First-principles data

Crystal & Space group & System & Method & Result \\
\hline
hexagonal Cd2Bi & P-6m2, #187 & - & MACE-MPA-0 (machine-learned potential) & V/N 27.7 Å³ per atom \\
trigonal TaNbP2 & P3m1, #156 & - & revPBE & formation energy -0.15 eV per atom \\
trigonal Mn2ZnTe3 & P-3m1, #164 & -1.5% strain along [0001], no Poisson relaxation & r²SCAN & theoretical band gap 0.00 eV \\
orthorhombic Mg4CdO5 & Immm, #71 & external pressure of 4 GPa & GGA-PBEsol & conduction-band effective mass 0.33 m_0 \\